HSE06 gives a neutral O vacancy (site 1 of 3) in BaBiBO4 [P-1] (28-atom cell) an average outward displacement of the defect's nearest neighbors of 0.120 Å and a maximum host-atom displacement of 0.411 Å.
HSE06 gives a neutral Zn antisite on the Mg site (Zn(Mg)) (site 1 of 2) in Zn3Cd3Mg2O8 [#6] (supercell size: 32 atoms) an average outward displacement of the defect's nearest neighbors of 0.011 Å and a maximum host-atom displacement of 0.016 Å.
MS-B86bl gives a neutral Se vacancy (next to 2 Mo and 1 Ti) in TiMo2NbSe8 [Pmm2] (24-atom cell) a density of states N(E) averaged over approximately E_F ± 0.4 eV of 0.467 states/eV per atom.
PBEsol predicts that the (110) face of Cu2Tl2GeTe4 [#42] (16.5 Å thick film) has an E_vac − E_CBM of 4.51 eV.
MACE-MPA-0 (machine-learned potential) predicts that Ta3NbC4 [R-3m] has a Voigt–Reuss–Hill shear modulus of 205.0 GPa, a polycrystalline Young's modulus (Hill) of 519.2 GPa, a single-crystal elastic constant C11 of 631.6 GPa, a single-crystal elastic constant C12 of 223.4 GPa, a single-crystal elastic constant C13 of 255.7 GPa and a single-crystal elastic constant C33 of 600.5 GPa.
HSE06 predicts that the (010) surface of URuB4 [Cmmm] (9.3 Å film) has a computed E_gap of 0.00 eV.
PBEsol predicts that a Ni-on-Pd substitution (Ni(Pd)) (next to 2 Au and 10 Pd) in AuPd7 [#225] (substituted fraction x = 1/28) has an a-axis length of 7.788 Å, a ⟨d_NN⟩ (dopant site, 12-fold coordination) of 2.719 Å and an atomic volume change ΔΩ/Ω_0 of -0.676 %.
HSE06 predicts that a neutral V vacancy in HfZrV4 [F-43m] (24-atom cell, from the pure elements) (remark: doubtful: it includes the strain energy of another functional's geometry) has a formation energy of 1.73 eV.